Ag(100)|NiO|NiO|NiO at +0.7% strain was studied in our DFT code (r²SCAN), where its work function equals 3.82 eV, its ordering energy equals 127 meV, its film's stress equals 7.07 N/m and its work of separation equals 0.980 J/m². Within spin-polarised PBEsol, Cu/Co1/Ni3/Co1/Rh1/Pd1/Zn1 (ε = +2%) is found to have a work function of 4.61 eV. Within VASP (PBE+U), Ag(100)|MgO|NiO at +2% strain is found to have a work function of 3.82 eV, an ordering energy of 40.3 meV and a work of separation of 0.371 J/m². Pt(100)|NiO|NiO|MgO at +2% strain was studied in PBE+U, where its work function equals 3.51 eV, its ordering energy equals 72.8 meV, its film's stress equals -11.0 N/m and its work of separation equals 0.738 J/m². the Pt/Co2/Ag1 heterostructure was studied in Quantum ESPRESSO (ultrasoft), where its work function equals 4.49 eV.